[DFT (PBEsol)] Sn2Ge3Se2Te2S (Cm, #8): mean distance from Te to its 6 nearest neighbours = 3.044 Å, mean distance from S to its 6 nearest neighbours = 2.898 Å
[DFT (PBEsol)] Sn2Ge3Se2Te3 (Cm, #8): mean distance from Te to its 6 nearest neighbours = 3.033 Å
[DFT (PBEsol)] SnPb4TeS4 (Cm, #8): mean distance from Te to its 6 nearest neighbours = 3.137 Å, mean distance from S to its 6 nearest neighbours = 2.961 Å